crystal & space group & system & functional & remark & result \\
\hline
La2Si3O9 & P63/m & holes & HSE06 + SOC & - & Seebeck coefficient at 300 K (doping 1e+18 per cm³) 699 μV/K; Seebeck coefficient at 300 K (doping 1e+19 per cm³) 500 μV/K; Seebeck coefficient at 300 K (doping 1e+20 per cm³) 304 μV/K; Seebeck coefficient at 300 K (doping 1e+21 per cm³) 120 μV/K \\
Ba4 In1 O8 Ta1 & Cmmm & conduction-band electrons & r2SCAN + SOC & - & Seebeck coefficient at 300 K (doping 1e+18 per cm³) -441 μV/K; Seebeck coefficient at 300 K (doping 1e+19 per cm³) -253 μV/K; Seebeck coefficient at 300 K (doping 1e+20 per cm³) -123 μV/K; Seebeck coefficient at 300 K (doping 1e+21 per cm³) -47 μV/K \\
Al2 Ca5 P6 & Pbam & valence-band holes & HSE06 + SOC & - & Seebeck coefficient at 300 K (doping 1e+18 per cm³) 584 μV/K; Seebeck coefficient at 300 K (doping 1e+19 per cm³) 386 μV/K; Seebeck coefficient at 300 K (doping 1e+20 per cm³) 190 μV/K; Seebeck coefficient at 300 K (doping 1e+21 per cm³) 14 μV/K \\
β-LiRhO$_{2}$ & - & conduction-band electrons & r2SCAN + SOC & - & Seebeck coefficient at 300 K (doping 1e+18 per cm³) -658 μV/K; Seebeck coefficient at 300 K (doping 1e+19 per cm³) -460 μV/K; Seebeck coefficient at 300 K (doping 1e+20 per cm³) -266 μV/K; Seebeck coefficient at 300 K (doping 1e+21 per cm³) -102 μV/K \\
Bi1 Sb3 Te6 & R3m & conduction-band electrons & r2SCAN + SOC & The undoped crystal's own electrons and holes change the coefficient by 10 μV/K or more up to 10¹⁹ per cm³ at 300 K, up to 10¹⁹ at 600 K and up to 10²⁰ at 900 K, and the second set's often at heavier doping and lower temperature too. Those values, of which some even have their sign reversed, hang on the gap, and on giving electrons and holes the same relaxation time. r2SCAN usually makes a gap too narrow. HSE06 gives these bands a gap of 0.12 eV & Seebeck coefficient at 300 K (doping 1e+18 per cm³) 72 μV/K; Seebeck coefficient at 300 K (doping 1e+19 per cm³) -164 μV/K; Seebeck coefficient at 300 K (doping 1e+20 per cm³) -59 μV/K \\
La1 Mg1 Sn2 & I$\bar{4}$2m & conduction-band electrons & r2SCAN + SOC & The undoped crystal's own electrons and holes change the coefficient by 10 μV/K or more up to 10²¹ per cm³ at 300 K, up to 10²¹ at 600 K and up to 10²¹ at 900 K, and the second set's often at heavier doping and lower temperature too. Those values, of which some even have their sign reversed, hang on the overlap, and on giving electrons and holes the same relaxation time. r2SCAN can close a real gap. HSE06 gives these bands no gap & Seebeck coefficient at 300 K (doping 1e+18 per cm³) 4 μV/K; Seebeck coefficient at 300 K (doping 1e+19 per cm³) 3 μV/K; Seebeck coefficient at 300 K (doping 1e+20 per cm³) 2 μV/K; Seebeck coefficient at 300 K (doping 1e+21 per cm³) -5 μV/K \\
Ba1 Bi1 F1 Mg1 & P4/nmm & valence-band holes & HSE06 + SOC & - & Seebeck coefficient at 300 K (doping 1e+18 per cm³) 451 μV/K; Seebeck coefficient at 300 K (doping 1e+19 per cm³) 253 μV/K; Seebeck coefficient at 300 K (doping 1e+20 per cm³) 73 μV/K; Seebeck coefficient at 300 K (doping 1e+21 per cm³) 39 μV/K \\
yttrium sesquichloride & C2/m & valence-band holes & r2SCAN + SOC & The undoped crystal's own electrons and holes change the coefficient by 10 μV/K or more up to 10¹⁸ per cm³ at 600 K and up to 10²⁰ at 900 K, and the second set's often at heavier doping and lower temperature too. Those values, of which some even have their sign reversed, hang on the gap, and on giving electrons and holes the same relaxation time. r2SCAN usually makes a gap too narrow. HSE06 gives these bands a gap of 1.22 eV & Seebeck coefficient at 300 K (doping 1e+18 per cm³) 704 μV/K; Seebeck coefficient at 300 K (doping 1e+19 per cm³) 506 μV/K; Seebeck coefficient at 300 K (doping 1e+20 per cm³) 308 μV/K; Seebeck coefficient at 300 K (doping 1e+21 per cm³) 117 μV/K \\